rev-vdW-DF2 gives substitutional bismuth on the lead site in 4H-PbI2 (P63mc) (doped with 25% bismuth) (remark: doubtful) a total spin moment ms of the cell of 0.153 μB and a maximum atom-resolved spin moment of 0.059 μB.

PBEsol gives neutral iron on the antimony site in Hf2FePtSb2 (I-42d) (24-atom host supercell) (remark: doubtful) a total spin moment ms of the cell of 3 μB.

PBEsol gives Cu substituting for Zn (4-fold site) in LaZn3N3 (P63/mmc) (1 in 18) (remark: doubtful) a total spin moment ms of the cell of 0.477 μB and a maximum atom-resolved spin moment of 0.116 μB.

r2SCAN gives substitutional zirconium on the silver site in AgCu2PS4 (Pmn21) (site fraction 1/4) a total spin moment ms of the cell of 1 μB and a maximum atom-resolved spin moment of 0.223 μB.

r2SCAN+D3(BJ)-ATM gives substitutional iridium on the silicon site (site 2 of 5) in 15R-SiC (site fraction 1/20) (remark: doubtful) a total spin moment ms of the cell of 0.219 μB and a maximum atom-resolved spin moment of 0.071 μB.

PBEsol gives substitutional erbium on the molybdenum site in scheelite-type CaMoO4 (I41/a) (site fraction 1/8) a total spin moment ms of the cell of 6 μB and a maximum atom-resolved spin moment of 3.134 μB.

LDA predicts that N substituting for O (next to 2 Pt) in Ca2PtO4 (Pbam) (1 in 16) has a total spin moment ms of the cell of 0.999 μB and a maximum atom-resolved spin moment of 0.358 μB.

r2SCAN predicts that substitutional sulfur on the chlorine site in Ba2NCl (R-3m) (site fraction 1/7) has a total spin moment ms of the cell of 1 μB and a maximum atom-resolved spin moment of 0.149 μB.

GAM predicts that substitutional bismuth on the tellurium site in AgHg2InTe4 (I-42m) (site fraction 1/16) (remark: doubtful) has a total spin moment ms of the cell of 0.489 μB and a maximum atom-resolved spin moment of 0.078 μB.

AM05 predicts that a neutral vacant iron site in Ba3Fe3Si2TaO14 (P321) (46-atom host supercell) (remark: not the ground state) has a total spin moment ms of the cell of 22 μB and a maximum atom-resolved spin moment of 3.973 μB.

PBEsol gives substitutional manganese on the zinc site in InGaZnO4 (R3m) (site fraction 1/4) a total spin moment ms of the cell of 4.906 μB and a maximum atom-resolved spin moment of 3.986 μB.

LDA gives substitutional aluminum on the iron site in FeRh2Se4 (P-1) (site fraction 1/4) (remark: doubtful: the moment doesn't fit the electron count, so bands are partly filled on this k-mesh) a total spin moment ms of the cell of 3.355 μB and a maximum atom-resolved spin moment of 2.916 μB.

HSE06+D3(BJ) gives a neutral native tellurium interstitial in Mo3S3Se2Te (P3m1) (36-atom host supercell) a total spin moment ms of the cell of 0.000 μB and a maximum atom-resolved spin moment of 0.000 μB.

r2SCAN gives Be substituting for Ge in β-Ge3N4 (P63/m) (1 in 18) (remark: doubtful: two programs disagree under PBEsol) a total spin moment ms of the cell of 2 μB.

MS-B86bl predicts that substitutional sodium on the niobium site in NbCo2 (Fd-3m) (site fraction 1/8) (remark: doubtful) has a total spin moment ms of the cell of 13.64 μB.

PBEsol+U predicts that neutral carbon on the nitrogen site (site 2 of 2) in a sheet of ZnB2C8N8 (19-atom host supercell) has a total spin moment ms of the cell of 1 μB and a maximum atom-resolved spin moment of 0.246 μB.

GAM predicts that substitutional gallium on the indium site in ScInMn2O6 (R3) (site fraction 1/4) has a total spin moment ms of the cell of 32 μB and a maximum atom-resolved spin moment of 4.251 μB.

r2SCAN+rVV10 predicts that a neutral native manganese interstitial in SrB2MnO6 (R-3) (40-atom host supercell) has a total spin moment ms of the cell of 19 μB and a maximum atom-resolved spin moment of 4.143 μB.

PBEsol gives substitutional lutetium on the zirconium site in m-ZrO2 (doped with 6.25% lutetium) (remark: doubtful) a total spin moment ms of the cell of 0.354 μB and a maximum atom-resolved spin moment of 0.032 μB.

r2SCAN predicts that a neutral vacant arsenic site in SrAs (Immm) (32-atom host supercell) (remark: doubtful) has a total spin moment ms of the cell of 0.500 μB and a maximum atom-resolved spin moment of 0.066 μB.

r2SCAN+D3(BJ)-ATM predicts that substitutional titanium on the vanadium site (site 1 of 2) in MgV2ZrO6 (R3) (site fraction 1/8) has a total spin moment ms of the cell of 15 μB and a maximum atom-resolved spin moment of 1.905 μB.

HSE06 gives a neutral vacant antimony site (next to 2 Al and 2 In) in ordered In0.75Al0.25Sb (Amm2) (32-atom host supercell) (remark: doubtful: a hybrid seldom loses a moment, so this one has probably kept a false state from its start) a total spin moment ms of the cell of 0.000 μB and a maximum atom-resolved spin moment of 0.000 μB.

HSE03 predicts that a neutral S vacancy (site 2 of 3) in Ba2VS4 (P21/m) (28-atom cell) has a total spin moment ms of the cell of 6 μB and a maximum atom-resolved spin moment of 1.642 μB.

HSE06+D3(BJ) gives neutral interstitial copper in HgBr2 (P-3m1) (27-atom host supercell) (remark: doubtful) a total spin moment ms of the cell of 1 μB.